Computed values

LaNiSi2 in Cmcm, orthorhombic was studied in DFT-r2SCAN, where its magnetic moment equals 0.00 μ_B/atom.
tilasite (CaMg(AsO4)F) was studied in DFT-r2SCAN, where its magnetic moment equals 0.00 μ_B/atom.